Calculated properties

Formula & Symmetry & System & Method & Remark & Result \\
\hline
PtAgB$_{2}$F$_{8}$ & P$\bar{3}$m1, no. 164 & - & r²SCAN & - & D(E) averaged from about 0.4 eV below to about 0.4 eV above E$_{F}$ 0.492 states/eV per atom \\
Pd3NiAu2 & P4/mmm & spins alternating (001) planes & BLYP & - & D(E) averaged from about 0.4 eV below to about 0.4 eV above E$_{F}$ 0.911 states/eV per atom; maximum atom-resolved spin moment 0.829 μ_B \\
cobalt gallium germanide CoGaGe & Pnma, no. 62 & (001) plane strained biaxially by -1.5% & vdW-DF-cx & - & D(E) averaged from about 0.4 eV below to about 0.4 eV above E$_{F}$ 0.590 states/eV per atom \\
MgY$_{2}$Zn$_{2}$Cd$_{2}$ intermetallic & P$\bar{1}$, no. 2 & ordered P$\bar{1}$ structure with 43% unlike-atom pairs & r²SCAN+SOC & - & D(E) averaged from about 0.4 eV below to about 0.4 eV above E$_{F}$ 0.562 states/eV per atom \\
indium mercury sulfide In$_{4}$HgS$_{3}$ & P2/c, no. 13 & - & GGA-PBEsol & - & D(E) averaged from about 0.4 eV below to about 0.4 eV above E$_{F}$ 0.293 states/eV per atom \\
Ag12AuSb3 & Fmm2 & - & GGA-PBEsol & doubtful: the average over energy may be far from the value at the Fermi level itself, and can even change the other way & D(E) averaged from about 0.4 eV below to about 0.4 eV above E$_{F}$ 0.253 states/eV per atom \\
NbPt3S8 & P-3m1 & - & HSE06+D3(BJ) & - & D(E) averaged from about 0.4 eV below to about 0.4 eV above E$_{F}$ 0.131 states/eV per atom \\
Co3RuNi4Si4 & P-1 & +1% biaxial strain in the (100) plane & r²SCAN+SOC & - & D(E) averaged from about 0.4 eV below to about 0.4 eV above E$_{F}$ 0.776 states/eV per atom \\
beryllium mercury lead selenide BeHgPbSe$_{4}$ & Ama2, no. 40 & - & LDA & - & D(E) averaged from about 0.4 eV below to about 0.4 eV above E$_{F}$ 0.417 states/eV per atom \\
Ca2AuZn2Sb3 & P63/mmc & at 0.5 GPa & GGA-PBEsol & - & D(E) averaged from about 0.4 eV below to about 0.4 eV above E$_{F}$ 0.128 states/eV per atom \\
Hf$_{2}$Zr$_{3}$Se$_{4}$Te$_{6}$ & Cm, no. 8 & [100] axis strained by -4.5%, remaining dimensions unchanged & r²SCAN+D3(BJ) & - & D(E) averaged from about 0.4 eV below to about 0.4 eV above E$_{F}$ 0.218 states/eV per atom; ΔE vs. the undeformed cell 14.25 meV per atom; stress along the uniaxial loading direction (positive for tension) -3.716 GPa \\
HfZrCu$_{2}$Ga$_{2}$ intermetallic & P$\bar{6}$m2, no. 187 & [0001] axis strained by +1%, remaining dimensions unchanged & GGA-PBEsol & - & D(E) averaged from about 0.4 eV below to about 0.4 eV above E$_{F}$ 0.670 states/eV per atom; ΔE vs. the undeformed cell 0.704 meV per atom; stress along the uniaxial loading direction (positive for tension) 1.496 GPa \\